Computed values

We ran binary-encounter-Bethe (BEB) theory on Hartree-Fock orbitals with an ωB97M-V threshold on gaseous PdH(acac) (name: (acetylacetonato)hydridopalladium) (remark: not checked against measurements; Hartree-Fock's electronic state may differ from DFT's) and found that its total electron-impact ionization cross section at the peak is 19.0 Å² and its electron energy at the peak of the ionisation cross section is 84 eV.
When gaseous MoCl(CO) (name: carbonylchloromolybdenum) is calculated with binary-encounter-Bethe (BEB) theory on Hartree-Fock orbitals with an ωB97M-V threshold (remark: not checked against measurements; Hartree-Fock's electronic state may differ from DFT's), the total electron-impact ionization cross section at the peak is 10.9 Å² and the electron energy at the peak of the ionisation cross section is 74 eV.
When gaseous RuO(OH) (name: hydroxooxoruthenium) is calculated with binary-encounter-Bethe (BEB) theory on Hartree-Fock orbitals with an ωB97M-V threshold (remark: not checked against measurements; Hartree-Fock's electronic state may differ from DFT's; a ground state's spin is unsure), the total electron-impact ionization cross section at the peak is 8.11 Å² and the electron energy at the peak of the ionisation cross section is 92 eV.
When gaseous Mo(CO)2(NO) (name: dicarbonyl(nitrosyl)molybdenum) is calculated with binary-encounter-Bethe (BEB) theory on Hartree-Fock orbitals with an ωB97M-V threshold (remark: not checked against measurements; its ionization threshold is unsure; Hartree-Fock's electronic state may differ from DFT's), the total electron-impact ionization cross section at the peak is 13.1 Å² and the electron energy at the peak of the ionisation cross section is 88 eV.
We ran binary-encounter-Bethe (BEB) theory on Hartree-Fock orbitals with an ωB97M-V threshold on gaseous InCl3(AsH3) (name: (arsine)trichloroindium) (remark: not checked against measurements) and found that its total electron-impact ionization cross section at the peak is 17.2 Å² and its electron energy at the peak of the ionisation cross section is 70 eV.
When gaseous PH2(iPr) (name: isopropylphosphine) is calculated with binary-encounter-Bethe (BEB) theory on Hartree-Fock orbitals with an ωB97M-V threshold (remark: not checked against measurements), the total electron-impact ionization cross section at the peak is 12.4 Å² and the electron energy at the peak of the ionisation cross section is 70 eV.
We ran binary-encounter-Bethe (BEB) theory on Hartree-Fock orbitals with an ωB97M-V threshold on gaseous CuCl(C2H4) (name: chloro(ethylene)copper) (remark: not checked against measurements; Hartree-Fock's electronic state may differ from DFT's) and found that its total electron-impact ionization cross section at the peak is 10.9 Å² and its electron energy at the peak of the ionisation cross section is 84 eV.
We ran binary-encounter-Bethe (BEB) theory on Hartree-Fock orbitals with an ωB97M-V threshold on gaseous MnS2 (name: manganese disulfide) (remark: not checked against measurements; its ionization threshold is unsure; Hartree-Fock's electronic state may differ from DFT's; spin-contaminated) and found that its total electron-impact ionization cross section at the peak is 10.5 Å² and its electron energy at the peak of the ionisation cross section is 62 eV.
We ran binary-encounter-Bethe (BEB) theory on Hartree-Fock orbitals with an ωB97M-V threshold on gaseous Se(NMe2)2 (name: bis(dimethylamido)selenium) (remark: not checked against measurements) and found that its total electron-impact ionization cross section at the peak is 19.4 Å² and its electron energy at the peak of the ionisation cross section is 72 eV.
When gaseous SiMe2(OMe) (name: methoxodimethylsilicon) is calculated with binary-encounter-Bethe (BEB) theory on Hartree-Fock orbitals with an ωB97M-V threshold (remark: not checked against measurements), the total electron-impact ionization cross section at the peak is 13.3 Å² and the electron energy at the peak of the ionisation cross section is 74 eV.
When gaseous SnCl2(NEt2) (name: dichloro(diethylamido)tin) is calculated with binary-encounter-Bethe (BEB) theory on Hartree-Fock orbitals with an ωB97M-V threshold (remark: not checked against measurements), the total electron-impact ionization cross section at the peak is 22.3 Å² and the electron energy at the peak of the ionisation cross section is 70 eV.
When gaseous As(NH2)2 (name: diamidoarsenic) is calculated with binary-encounter-Bethe (BEB) theory on Hartree-Fock orbitals with an ωB97M-V threshold (remark: not checked against measurements), the total electron-impact ionization cross section at the peak is 9.10 Å² and the electron energy at the peak of the ionisation cross section is 69 eV.